DFT results

crystal & space group & case & theory & remark & result \\
\hline
Ti$_{5}$Ta$_{5}$Si$_{6}$ & Amm2, No. 38 & point defect V$_\text{Ta}^{×}$ (next to 5 Si, 4 Ta and 6 Ti), supercell size: 32 atoms & HSE06 & - & electronic DOS in a window of about ±0.4 eV centered on the Fermi energy 0.483 states/eV per atom \\
ScFeGe & I4/mmm, No. 139 & point defect Zn$_\text{Ge}$, 1 in every 10 substituted & r2SCAN & doubtful: it relaxed to a cell whose proportions differ from the given one's by over 8% & electronic DOS in a window of about ±0.4 eV centered on the Fermi energy 0.765 states/eV per atom; spin polarization near the Fermi level -23.76 %; net μ$_{spin}$ per cell 24.4 μB; largest atomic spin magnetic moment 2.820 μB \\
Zr$_{2}$ZnN & P6$_{3}$/mmc, No. 194 & point defect V$_\text{Zn}^{×}$, supercell size: 32 atoms & PBEsol & - & electronic DOS in a window of about ±0.4 eV centered on the Fermi energy 0.571 states/eV per atom \\
Ti$_{6}$CuZn & P4/mmm, No. 123 & point defect V$_\text{Ti}^{×}$ (next to 8 Ti and 4 Zn), supercell size: 32 atoms & BEEF-vdW & - & electronic DOS in a window of about ±0.4 eV centered on the Fermi energy 1.460 states/eV per atom \\
La2VPt3Si4 & P-4m2 & - & HSE06 & - & electronic DOS in a window of about ±0.4 eV centered on the Fermi energy 0.345 states/eV per atom; spin polarization near the Fermi level -4.81 %; largest atomic spin magnetic moment 2.345 μB \\
Mg$_{2}$PtSn & P4/mmm, No. 123 & point defect Cu$_\text{Pt}$, 1 in every 8 substituted & sX-LDA & - & electronic DOS in a window of about ±0.4 eV centered on the Fermi energy 0.295 states/eV per atom \\
D019 Ti$_{3}$In & - & point defect As$_\text{In}$, 16.7% As-doped & HSE06 & - & electronic DOS in a window of about ±0.4 eV centered on the Fermi energy 0.610 states/eV per atom \\
BaNi3Zn2 & P6/mmm & - & r2SCAN & - & electronic DOS in a window of about ±0.4 eV centered on the Fermi energy 0.479 states/eV per atom \\
MgRu2Al3 & P4/mmm & - & r2SCAN & doubtful & electronic DOS in a window of about ±0.4 eV centered on the Fermi energy 0.248 states/eV per atom \\
YZr$_{3}$N$_{4}$ & Cmmm, No. 65 & - & HISS & - & electronic DOS in a window of about ±0.4 eV centered on the Fermi energy 0.227 states/eV per atom \\
Hf$_{2}$Au$_{2}$In & P4$_{2}$/mnm, No. 136 & - & HSE06 & - & electronic DOS in a window of about ±0.4 eV centered on the Fermi energy 0.409 states/eV per atom \\
Hf$_{6}$TiN$_{7}$ & I4/mmm, No. 139 & point defect Zr$_\text{Hf}$ (site 1 of 3), 16.7% Zr-doped & HSE06 & - & electronic DOS in a window of about ±0.4 eV centered on the Fermi energy 0.281 states/eV per atom \\
AuAsTe & Pnma, No. 62 & point defect As$_\text{i}^{×}$, supercell size: 24 atoms & AM05 & - & electronic DOS in a window of about ±0.4 eV centered on the Fermi energy 0.325 states/eV per atom \\
ZrTi$_{2}$TaGe$_{2}$ & P4mm, No. 99 & point defect Hf$_\text{Ti}$, 1 in every 8 substituted & rev-vdW-DF2 & - & electronic DOS in a window of about ±0.4 eV centered on the Fermi energy 0.698 states/eV per atom \\
Ti5NbC3N3 & P3m1 & - & LDA & - & electronic DOS in a window of about ±0.4 eV centered on the Fermi energy 0.344 states/eV per atom \\
Sc$_{2}$Ni$_{12}$P$_{7}$ & P$\bar{6}$, No. 174 & point defect Ta$_\text{Sc}$ (15-fold site), 1 in every 4 substituted & PBEsol & - & electronic DOS in a window of about ±0.4 eV centered on the Fermi energy 0.514 states/eV per atom \\
Sc$_{2}$SnN & P6$_{3}$/mmc, No. 194 & point defect Sn$_\text{i}^{×}$, supercell size: 32 atoms & HSE06 & - & electronic DOS in a window of about ±0.4 eV centered on the Fermi energy 0.326 states/eV per atom \\
Pd7ZnAs2Te2 & C2/m & Ni substituting for Pd (6-fold site), 1 in 28 & r2SCAN & - & electronic DOS in a window of about ±0.4 eV centered on the Fermi energy 0.419 states/eV per atom \\
WSn$_{3}$S$_{4}$Se$_{4}$ & R3m, No. 160 & point defect P$_\text{S}$ (next to 3 Sn), 1 in every 8 substituted & TM & doubtful: the average over energy may be far from the value at the Fermi level itself, and can even change the other way & electronic DOS in a window of about ±0.4 eV centered on the Fermi energy 0.433 states/eV per atom \\
ScNi$_{4}$Ga & Cmmm, No. 65 & - & LDA & - & electronic DOS in a window of about ±0.4 eV centered on the Fermi energy 0.695 states/eV per atom \\
Hf$_{2}$WPt & Cmmm, No. 65 & - & r2SCAN & - & electronic DOS in a window of about ±0.4 eV centered on the Fermi energy 0.621 states/eV per atom; Hill shear modulus 69.26 GPa; E$_{VRH}$ 185.3 GPa; Voigt-Reuss-Hill Poisson ratio ν$_{VRH}$ 0.338; v$_{L}$ (polycrystal) 4.094 km/s; aggregate shear-wave velocity V$_{S}$ 2.026 km/s \\
ScFe$_{4}$P$_{2}$ & P4$_{2}$/mnm, No. 136 & - & r2SCAN & - & electronic DOS in a window of about ±0.4 eV centered on the Fermi energy 0.551 states/eV per atom; spin polarization near the Fermi level -40.30 %; largest atomic spin magnetic moment 2.657 μB \\
HfIrCoZn & F$\bar{4}$3m, No. 216 & - & PBEsol & - & electronic DOS in a window of about ±0.4 eV centered on the Fermi energy 0.409 states/eV per atom \\
Ca$_{2}$Pt$_{7}$ZnP$_{3}$ & I$\bar{4}$m2, No. 119 & point defect V$_\text{P}^{×}$ (4-fold site), supercell size: 26 atoms & HSE06 & - & electronic DOS in a window of about ±0.4 eV centered on the Fermi energy 0.240 states/eV per atom \\
FeCoGa & I4mm, No. 107 & point defect Fe$_\text{Co}^{×}$, supercell size: 27 atoms & PBEsol & - & electronic DOS in a window of about ±0.4 eV centered on the Fermi energy 0.737 states/eV per atom; spin polarization near the Fermi level -37.64 %; net μ$_{spin}$ per cell 31.28 μB; largest atomic spin magnetic moment 2.248 μB \\
Hf3ZrP3O & Imma & - & PBEsol & - & electronic DOS in a window of about ±0.4 eV centered on the Fermi energy 0.493 states/eV per atom \\
UMoC$_{2}$ & Pnma, No. 62 & - & r2SCAN & - & electronic DOS in a window of about ±0.4 eV centered on the Fermi energy 0.938 states/eV per atom \\
Rb$_{2}$TiF$_{5}$ & P4/mmm, No. 123 & point defect Sn$_\text{Ti}$, 1 in every 4 substituted & r2SCAN & - & electronic DOS in a window of about ±0.4 eV centered on the Fermi energy 0.208 states/eV per atom; spin polarization near the Fermi level 99.92 %; net μ$_{spin}$ per cell 2 μB; largest atomic spin magnetic moment 0.596 μB \\
Ba$_{2}$CuSn$_{3}$ & Fmmm, No. 69 & - & LDA & - & electronic DOS in a window of about ±0.4 eV centered on the Fermi energy 0.423 states/eV per atom \\
Sn7Ge4Si & P3m1 & - & optB86b-vdW & - & electronic DOS in a window of about ±0.4 eV centered on the Fermi energy 0.128 states/eV per atom \\
TaW$_{2}$MoS$_{8}$ & Cm, No. 8 & point defect As$_\text{S}$ (site 1 of 8), 1 in every 32 substituted & rVV10 & doubtful: it relaxed to a cell whose proportions differ from the given one's by over 8% & electronic DOS in a window of about ±0.4 eV centered on the Fermi energy 0.389 states/eV per atom \\
In4HgSeTe2 & P2/m & Sb substituting for Hg, 1 in 4 & r2SCAN & - & electronic DOS in a window of about ±0.4 eV centered on the Fermi energy 0.344 states/eV per atom \\